Simulation summary

r2SCAN predicts that KIrO4 [I41/a] has a calculated density of 4.81 g/cm3, an energy relative to competing phases of 102 meV atom⁻¹ and a cohesion energy of 4.15 eV atom⁻¹.

PET-MAD, harmonic (on a structure that the potential relaxed and DFT didn't) gives BaFeH8 [I-4m2] a minimum optical mode frequency at Γ from a machine-learning force field (MLFF, imaginary modes negative) of 94 cm^-1, an ω_max(Γ) (MLIP, no LO-TO splitting) of 2106 cm^-1, a lowest phonon frequency at cell-doubling wavevectors from a machine-learning potential (negative if imaginary) of 30 cm^-1, a MLIP minimum phonon frequency ω_min (negative if imaginary, otherwise 0) of 0 cm^-1, a phonon ω_max (MLIP) of 2106 cm^-1 and a ⟨ω_ph⟩ (ML potential) of 905 cm^-1.

r2SCAN+rVV10 predicts that monoclinic KNaB2S4 [C2] has a magnetization M of 0.00 Bohr magnetons per atom.

r2SCAN gives rhombohedral TiMoC2 [R-3m] a calculated density of 6.85 g/cm3, an energy relative to competing phases of 109 meV atom⁻¹, a cohesion energy of 6.91 eV atom⁻¹ and a N(E_F) of 0.31 per eV per atom.

r2SCAN+rVV10 gives cubic potassium hexabromoselenate [Fm-3m] an enthalpy of formation of -1.01 eV atom⁻¹.

HSEsol predicts that rhombohedral BaSrHg2O4 [R-3m] has a theoretical direct band gap of 4.01 eV, a calculated density of 6.72 g/cm3 and an energy relative to competing phases of 14 meV atom⁻¹.

r2SCAN predicts that orthorhombic VMoCr2Ge [Amm2] has an enthalpy of formation of -0.08 eV atom⁻¹.

r2SCAN predicts that orthorhombic Cs2NaLaAs2 [Ibam] has a calculated density of 4.14 g/cm3 and a cohesion energy of 2.94 eV atom⁻¹.